Calculated properties

α-Ga2O3 (R-3c, #167); DFT-PBEsol; highest Gamma-point phonon wavenumber of the calculated cell 669.4 cm⁻¹
ZrTiO4 (I-4m2); DFT-PBE; highest Gamma-point phonon wavenumber of the calculated cell 809.2 cm⁻¹